{"formula": "In on the P site near the interface of Al2O3 on In-terminated InP(001)", "case": "7.8 Å into the InP from interface 2, the lower cation-terminated (001) face of InP against Al2O3, at a site bonded to 4 In", "xc": "TASK", "remark": "one site in one model; a metastable level in HSE06; includes a wider rearrangement of the stack; its depth differs with its charge; the same calculation in HSE06 missed its lab check", "transition level above valence band of InP (+4/+3) [eV]": 0.00}